Simulation summary

ordered In0.125Ga0.875P0.75Sb0.25 in Pm, monoclinic, point defect Sn_Sb (next to 3 Ga and 1 In), 1 out of 4 by HSE06 => theoretical widest gap near the Fermi level 0.442 eV, theoretical gap between filled and empty levels 0.000 eV
ordered Ag3In0.25Al0.75 in P4/mmm, tetragonal, point defect V_Ag^0 (site 1 of 5), 32-atom supercell by TM => density of states within about 0.4 eV of the Fermi level 0.329 states/eV per atom
In2MnZnF6 (indium manganese zinc fluoride) in Fm-3m, cubic, point defect Sb_Mn, 1 out of 4 by r2SCAN+rVV10 (remark: doubtful: the moment doesn't fit the electron count, so bands are partly filled on this k-mesh) => net spin moment of the cell 14.59 μB, largest spin moment on one atom 4.417 μB
ZrSnS4 (zirconium tin sulfide) in C2/m, monoclinic, 2D form, 1 monolayer by rVV10 => electron affinity 5.49 eV
NaAuBr2 (sodium gold bromide) in R-3m, rhombohedral by r2SCAN => mean electron mass 0.44 m_e
MoReS2Te2 in Imm2, orthorhombic, (110) slab, 10.0 Å thick film by LDA (remark: doubtful: it includes the strain energy of another functional's geometry) => surface energy 0.69 J/m2
TaNbW2C3 (tantalum niobium tungsten carbide) in R3m, rhombohedral, point defect W_Nb^0, 28-atom supercell, referenced to the pure elements by r2SCAN+SOC (remark: doubtful: it includes the strain energy of another functional's geometry) => defect formation energy 1.10 eV
ordered K0.5Na0.5RuO3 in C2/c, monoclinic, point defect Sr_K, 1 out of 4 by r2SCAN (remark: not the ground state; doubtful: two programs disagree under PBEsol) => net spin moment of the cell 7 μB
ScGeSb in P4/nmm by r2SCAN => volume 21.5 Å³/atom
eta-Ti3N2 in R-3m, rhombohedral, (11-20) slab, 7.5 Å thick film by HSE06 => work function 3.08 eV
PtAg3, (11-20) film, about 8 Å thick ({110} on the underlying cubic axes), with Cu for the outermost Ag by PBEsol (remark: doubtful) => density of states within about 0.2 eV of the Fermi level 0.396 states/eV per atom
K2Mg2CuAgSe4 in P-1, triclinic by r2SCAN => shear modulus (Hill average) 5.88 GPa, Young's modulus (Hill average) 15.96 GPa, Poisson's ratio (Hill average) 0.356, longitudinal speed of sound in a polycrystal 2.637 km/s, transverse speed of sound in a polycrystal 1.245 km/s, elastic Debye temperature 139.3 K
ordered HfS0.2Se1.8 in Cm, monoclinic by r2SCAN+D3(BJ) => hole mass (harmonic mean over directions) 0.565 m_e
Li2CaAg2P2 (lithium calcium silver phosphide) in R-3m, rhombohedral, (10-11) slab, 3.6 Å thick film by MS-B86bl => electron affinity 2.68 eV
Ga6Se5S, point defect Te_Se (site 4 of 5) in a sheet, 1 out of 15 by HSE06 (remark: doubtful) => ionization energy 6.31 eV
Cu11Al intermetallic in P-62m, hexagonal, point defect Pd_Cu (site 4 of 4), 1 out of 33 by r2SCAN (remark: doubtful) => density of states within about 0.4 eV of the Fermi level 0.285 states/eV per atom
Ru4CuAl5 intermetallic in P4/mmm, tetragonal by PET-OMAD-S (machine-learned potential) => lowest optical phonon at the zone centre (negative if imaginary) 80.27 cm⁻¹
Ra2LuMoO6 (radium lutetium molybdenum oxide) in Fm-3m, cubic, point defect V_Lu^0, 40-atom supercell, referenced to the pure elements by SOGGA => defect formation energy 5.01 eV
Ga2AlN3 in C2221 by PBEsol => volume 11.1 Å³/atom
Pb6S2Se3Te in P-3m1, trigonal, point defect V_Se^0 (site 2 of 2), 36-atom supercell, referenced to the pure elements by PBEsol => defect formation energy 2.18 eV
CaHfN2 (calcium hafnium nitride) in R-3m, rhombohedral by vdW-DF => theoretical band gap 0.67 eV
γ-Ti3O5 in C2/c, Rh substituting for Ti (site 1 of 2), 1 in 12 by r2SCAN => density of states within about 0.4 eV of the Fermi level 0.569 states/eV per atom
Sr2Ca6IrPd intermetallic in Fm-3m, cubic by r2SCAN => lattice constant a 11.41 Å
SrNi5P2 in Immm, (100) surface, 9.1 Å film by PBEsol => surface energy 1.41 J/m2
BaSr3Pd in Cmc21, (110) surface, 7.4 Å film by WC => theoretical band gap 0.00 eV
Pt2NiCu9 intermetallic in Cmmm, orthorhombic by optB86b-vdW => density of states within about 0.4 eV of the Fermi level 0.582 states/eV per atom
CsTlO2 (cesium thallium oxide) in R-3m, rhombohedral by MVS => mean electron mass 0.33 m_e
Nb3Mo2Ru intermetallic, (010) slab, approx. thickness: 14 Å, orientation: {110} (parent cubic basis), substitution: Pt for outermost Ru by MVS (remark: doubtful) => density of states within about 0.2 eV of the Fermi level 0.702 states/eV per atom
ZrMoGe (zirconium molybdenum germanide) in Pnma, orthorhombic by PET-OMat-S (machine-learned potential) => energy of formation -0.59 eV/atom
SrTa4O11 in P6322, Pd substituting for Ta (site 1 of 2), 1 in 8 by r2SCAN => lattice constant a 6.248 Å, lattice constant c 12.30 Å, mean distance from the doped site to its 6 nearest neighbours 1.966 Å, change in volume per atom -0.944 %
chalcopyrite AgGaS2 in I-42d, (110) surface, 12.0 Å film by r2SCAN (remark: doubtful: it includes the strain energy of another functional's geometry) => surface energy 0.44 J/m2
FePt5 intermetallic in P-62m, hexagonal, (10-10) slab, 12.4 Å thick film by HSE06 (remark: doubtful: it includes the strain energy of another functional's geometry) => surface energy 2.09 J/m2